First-principles data

monoclinic NbOBrCl (C2, #5) by vdW-DF-cx -> density 4.30 g/cm³
tetragonal SrZn3ZrN4 (P4_2/m, #84) by DFT (r2SCAN) -> density 5.88 g/cm³, energy above competing phases 21 meV/atom, cohesive energy 4.18 eV/atom
antifluorite Na2O by DFT (r2SCAN) -> density 2.50 g/cm³, energy above competing phases -391 meV/atom, cohesive energy 3.03 eV/atom [experimental value: density 2.36 g/cm³, cohesive energy 879.04 kJ/mol (atomization enthalpy from thermochemical formation enthalpies)]
hexagonal PbNbS2 (P6_3/mmc, #194) by DFT (r2SCAN) -> density 6.87 g/cm³, energy above competing phases -21 meV/atom, cohesive energy 4.84 eV/atom, states at Fermi level 0.30 per eV per atom
antiperovskite Ni3InN by DFT (r2SCAN) -> density 8.96 g/cm³, energy above competing phases -37 meV/atom, cohesive energy 4.37 eV/atom, states at Fermi level 0.30 per eV per atom
K2AgAuTe2 (P2/m) by r2SCAN+rVV10 -> density 5.32 g/cm³, energy above competing phases 43 meV/atom, cohesive energy 3.00 eV/atom
Hf2TiSb (I4/mcm) by DFT (r2SCAN) -> density 10.62 g/cm³, energy above competing phases 39 meV/atom, cohesive energy 5.40 eV/atom, states at Fermi level 0.78 per eV per atom
tetragonal AgAuF4 (P4/mbm, #127) by r2SCAN+rVV10 -> density 7.34 g/cm³, energy above competing phases 13 meV/atom, cohesive energy 3.04 eV/atom
rhombohedral NiMoN2 (R3m, #160) by DFT (r2SCAN) -> density 8.05 g/cm³, cohesive energy 5.26 eV/atom, states at Fermi level 0.01 per eV per atom
BaMg2P2 (P-3m1) by DFT (r2SCAN) -> density 3.28 g/cm³, energy above competing phases -118 meV/atom, cohesive energy 3.58 eV/atom
KCuP3 (Fmmm) by r2SCAN+rVV10 -> density 2.54 g/cm³, energy above competing phases 164 meV/atom, cohesive energy 3.35 eV/atom
rhombohedral KNaNb2O6 (R3, #146) by r2SCAN+rVV10 -> density 4.55 g/cm³, energy above competing phases 16 meV/atom, cohesive energy 6.06 eV/atom [experimental value: Na0.5K0.5NbO3 (alloy, Amm2): density 4.46 g/cm³ (ceramic, hot pressed, 98.9% dense)]